CsNaPH (space group P3m1) by HSE06 → E_f -0.37 eV per atom
In2Ga5AlP8 (space group P3m1, No. 156), neutral V_In defect (site 1 of 2), vs. pure elements, 48 atoms/cell by r²SCAN → energy of formation 3.66 eV
Ba3Au4Cu2 (space group C2/m), (010) surface, 9.2 Å film by optB88-vdW → density of states N(E) averaged over approximately E_F ± 0.2 eV 0.325 states/eV per atom
IrRh5Pt4 (space group P4/mmm), Ag substituting for Rh (site 2 of 3), 20% Ag by BEEF-vdW → density of states N(E) averaged over approximately E_F ± 0.4 eV 1.410 states/eV per atom
scheelite-type YVO4, neutral v_O defect, 24-atom supercell by PBEsol+SOC → net spin magnetisation per cell 1.998 Bohr magnetons, maximum spin magnetic moment on a single atom 1.429 Bohr magnetons, largest single-atom μ_orb (magnitude) 0.023 Bohr magnetons
Ta7NbC4 (space group P3m1, No. 156), N_C defect (site 4 of 4), 1 in every 16 substituted by HSE06 → theoretical occupied-unoccupied gap 0.000 eV
TiVZn4 (space group P4/mmm, No. 123), (1 1 0) facet, film thickness 3.8 Å by PBEsol (remark: doubtful) → density of states N(E) averaged over approximately E_F ± 0.2 eV 0.866 states/eV per atom
KAuO2 (space group Cmcm, No. 63), (1 0 0) facet, film thickness 8.7 Å by PBEsol → theoretical energy band gap 1.07 eV
PdFeCu3Ni2 (space group P1, No. 1) by MACE-MPA-0 (machine-learned potential) → aggregate shear-wave velocity V_S 2.576 km s⁻¹, θ_D^el 372.8 K
In5AlAs6 (space group C2), neutral As-on-In antisite (site 4 of 5), 36-atom cell by r²SCAN → avg. 1NN radial relaxation around the defect (+ outward, − inward) -0.009 Å, maximum displacement of a host atom from its unrelaxed position 0.020 Å
ScO (space group R-3m) by r2SCAN0+SOC (remark: doubtful) → theoretical maximum bandgap in the neighbourhood of the Fermi energy 0.818 eV, theoretical occupied-unoccupied gap 0.818 eV
Sr6Rh2Ag (space group P-31m, No. 162), (11-20) facet, film thickness 11.0 Å by PBEsol → surface formation energy 0.63 J m-2
YScN2 (space group P2/m, No. 10), neutral V_N defect (site 2 of 4), vs. pure elements, 24 atoms/cell by PBEsol → energy of formation 3.25 eV
Mo2SSe2Te, Sb_Te defect in a sheet, 25% Sb doping by N12-SX → theoretical maximum bandgap in the neighbourhood of the Fermi energy 1.016 eV, theoretical occupied-unoccupied gap 0.725 eV, net spin magnetisation per cell 1 Bohr magnetons, maximum spin magnetic moment on a single atom 0.277 Bohr magnetons
ScIrCoSn (space group F-43m, No. 216) by PBEsol → E_f -0.56 eV per atom
Cu4SnSiTe6 (space group Cm) by r²SCAN → density 5.902 g/cm3, mean nearest-neighbour distance 2.569 Å, lattice parameter a 7.363 Å, b lattice parameter 12.76 Å, lattice constant c 7.365 Å, angle β between the conventional lattice vectors a and c 108.4 degrees
Y4SnPTe2 (space group P2/m), I substituting for Te (site 1 of 2), 1 in 8 by HSE06 → ΔE_sub 0.91 eV
Cu2AlTeSe2 (space group Cm), P substituting for Te, 1 in 6 by r²SCAN → ΔE_sub 0.72 eV
Fe3As (space group P63/mmc), (10-10) surface, 4.3 Å film by PBEsol → density of states N(E) averaged over approximately E_F ± 0.2 eV 0.886 states/eV per atom, spin polarisation of the electronic states near the Fermi level -25.11 %, maximum spin magnetic moment on a single atom 2.545 Bohr magnetons
CaAgZn4 (space group F-43m, No. 216) by LDA+SOC → density of states N(E) averaged over approximately E_F ± 0.4 eV 0.397 states/eV per atom
Au2Cu3In (space group P-62m, No. 189), (10-10) facet, film thickness 12.7 Å by r²SCAN (remark: doubtful: the cells may differ in a second way, such as a distortion that only some of them made, so their differences needn't come from the stated change) → density of states N(E) averaged over approximately E_F ± 0.2 eV 0.289 states/eV per atom
SrAuAg (space group Pnma), (110) surface, 7.9 Å film by optB88-vdW → density of states N(E) averaged over approximately E_F ± 0.2 eV 0.408 states/eV per atom
4H hexagonal perovskite BaCrO3 by HSE06 (remark: not the ground state; doubtful: the average over energy may be far from the value at the Fermi level itself, and can even change the other way) → density of states N(E) averaged over approximately E_F ± 0.4 eV 0.047 states/eV per atom
In8P7N (space group P3m1) by HSE06 → theoretical energy band gap 0.50 eV
K2MgGeS4 (space group C2, No. 5), (1 0 0) facet, film thickness 3.5 Å by SevenNet-l3i5 (machine-learned potential) → surface formation energy 0.30 J m-2
B20 RuGe (space group P213, No. 198), Ti_Ru defect, 1 in every 16 substituted by SCAN+rVV10 (remark: doubtful: it includes the strain energy of another functional's geometry) → ΔE_sub -0.69 eV
LaNiGe2 (space group Cmcm, No. 63) by PBEsol → density of states N(E) averaged over approximately E_F ± 0.2 eV 0.465 states/eV per atom
PtNiZn3 (space group C2/c), (001) surface, 6.4 Å film by PBEsol → density of states N(E) averaged over approximately E_F ± 0.2 eV 0.490 states/eV per atom
Ta3NbCo8 (space group P3m1, No. 156), Ir_Co defect (site 3 of 4), 1 in every 24 substituted by PBEsol → density of states N(E) averaged over approximately E_F ± 0.4 eV 1.395 states/eV per atom, spin polarisation of the electronic states near the Fermi level -2.63 %, maximum spin magnetic moment on a single atom 0.307 Bohr magnetons
YbRh6P4 (space group P3), Se substituting for P (9-fold site), 1 in 12 by BEEF-vdW → density of states N(E) averaged over approximately E_F ± 0.4 eV 0.449 states/eV per atom
Sn3Ge4 (space group R-3m, No. 166), Al_Ge defect (site 2 of 4), 1 in every 24 substituted by LDA → ΔE_sub 0.39 eV
Sc3AuAl2 (space group P4/mmm, No. 123), (1 1 0) facet, film thickness 4.8 Å by r²SCAN → mean nearest-neighbour distance 2.823 Å, slab thickness between the outermost nuclei 3.301 Å, shortest interatomic distance d_min 2.747 Å